First-principles data

r2SCAN run on CsRbAgSb (space group P2_1/m, #11) finished: a-axis length = 6.760 angstrom, unit cell dimension b = 6.645 angstrom, unit cell dimension c = 7.467 angstrom
HSE06 run on Pt8Sn (space group I4/mmm, #139), (110) face, 11.8 Å film finished: theoretical band-gap energy = 0.0 eV
PET-OMat-S (machine-learned potential) run on Mg4Pd5Bi4 (space group R3m, #160) finished: bulk modulus B_0 = 74 GPa
rev-vdW-DF2 run on Y4AsP2Se (space group P2/m, #10) finished: density of states within about 0.4 eV of the Fermi energy = 0.230 states/eV per atom
BLYP run on V3Ag2 (space group I4/mmm, #139), (110) face, 4.2 Å film (remark: doubtful: it includes the strain energy of another functional's geometry) finished: γ_surf = 1.2 J m⁻²
PET-OMat-S (machine-learned potential) run on Ru2Ni2Cu (space group I4/mmm, #139) (remark: without LO-TO splitting) finished: ω_max(Γ) = 266 cm⁻¹
PBEsol run on CrB-type ScGa, (100) face, 15.8 Å film finished: γ_surf = 1.6 J m⁻²
r2SCAN run on TiMo3C2N2 (space group P-6m2), neutral Mo vacancy (next to 6 N), 32-atom cell, from the pure elements finished: defect formation enthalpy ΔH_f = 3.7 eV
r2SCAN+rVV10 run on La3BiO (space group R-3m, #166), Ge substitutional on Bi (Ge_Bi), 1 in 7 finished: substitution energy E_sub = 0.5 eV
r2SCAN run on La2Pt3IrSn4 (space group C222, #21), neutral La vacancy (V_La), 30-atom cell, from the pure elements finished: defect formation enthalpy ΔH_f = 4.2 eV
r2SCAN+rVV10 run on AgCr4AlS8 (space group F-43m, #216), neutral Al-on-Cr antisite defect (Al_Cr), 28-atom cell (remark: not the ground state) finished: theoretical largest E_g near the Fermi energy = 1.064 eV, theoretical occupied-unoccupied gap = 1.064 eV
mTASK run on ferroelectric RDP (rubidium dihydrogen orthophosphate), N substitutional on O (N_O) (next to 1 H and 1 P), 1 in 16 finished: theoretical largest E_g near the Fermi energy = 5.382 eV, theoretical occupied-unoccupied gap = 3.710 eV
r2SCAN run on TiVO4 (space group Pmma, #51), (100) face, 7.6 Å film finished: theoretical band-gap energy = 0.0 eV
PET-OMAD-S+D3(BJ) (machine-learned potential) run on Cs4Te3Se3 (space group P1) finished: bulk modulus B_0 = 22 GPa
r2SCAN+D3(BJ) run on La4SiGeBr4 (space group P2/m, #10) finished: bulk modulus B_0 = 25 GPa
rev-vdW-DF2 run on V4SnC2Se (space group P-6m2, #187) (remark: doubtful: it includes the strain energy of another functional's geometry) finished: enthalpy of formation = -0.5 eV atom⁻¹
PBEsol run on La5NS4 (space group I4/mmm, #139) finished: enthalpy of formation = -2.0 eV atom⁻¹
HSE06 run on Ta2Nb7 (space group C2/m, #12) (remark: doubtful: it includes the strain energy of another functional's geometry) finished: enthalpy of formation = 0.0 eV atom⁻¹
PET-OMat-S (machine-learned potential) run on Ru5Co2 (space group R-3m, #166) finished: elastic stiffness c44 = 117.5 GPa, VRH Poisson's ratio = 0.268, longitudinal sound velocity v_l (polycrystalline) = 6.204 km/s, transverse elastic wave velocity in the polycrystal = 3.494 km/s, Debye temperature derived from elastic moduli = 490.4 K
r2SCAN run on Zr6AlO (space group R-3, #148) finished: a-axis length = 8.477 angstrom, unit cell dimension c = 7.646 angstrom
PBEsol run on VFeGa (space group I4mm) finished: enthalpy of formation = -0.3 eV atom⁻¹
r2SCAN run on Y6SbTe3S2 (space group C2/m) finished: closest atom–atom distance = 2.782 angstrom
PET-OMat-S (machine-learned potential) run on InGa4AsSb4 (space group R3m, #160) finished: lowest zone-centre optic mode frequency (negative when imaginary) = 28.71 cm⁻¹
r2SCAN run on CeFe2P2 (space group I4/mmm) finished: a-axis length = 3.785 angstrom, unit cell dimension c = 10.25 angstrom
WC run on Ti2HfCN2 (space group P-3m1, #164) finished: density of states within about 0.4 eV of the Fermi energy = 0.340 states/eV per atom
WC run on ordered BeSe0.5Te0.5 (space group I-42d, #122) finished: theoretical band-gap energy = 2.1 eV
LAK run on MgLa2Si2 (space group P4/mbm, #127), neutral La vacancy (V_La), 30-atom cell finished: density of states within about 0.4 eV of the Fermi energy = 0.450 states/eV per atom
r2SCAN+D3(BJ) run on GeSSe (space group P2_1/c, #14) finished: average volume per atom = 26 Å^3/atom
PET-OMat-S (machine-learned potential) run on clausthalite (lead monoselenide), Gd substitutional on Pb (Gd_Pb), 1 in 16 finished: substitution energy E_sub = -3.0 eV
vdW-DF-C09 run on AlAsSe3 (space group C2/m, #12), neutral Al vacancy (V_Al), 30-atom cell, from the pure elements (remark: doubtful: it includes the strain energy of another functional's geometry) finished: defect formation enthalpy ΔH_f = 3.2 eV
r2SCAN+rVV10 run on AgIn4AlTe8 (space group P-42m), Bi substituting for Te (next to 1 Ag and 2 In), 1 in 16 (remark: doubtful) finished: total magnetic moment per cell = 0.333 μB, highest spin moment of any atom = 0.145 μB
EAM (force field) run on Ta3Pd (space group Cmmm) (remark: doubtful: it relaxed to a cell whose proportions differ from the given one's by over 8%; without LO-TO splitting) finished: ω_max(Γ) = 171 cm⁻¹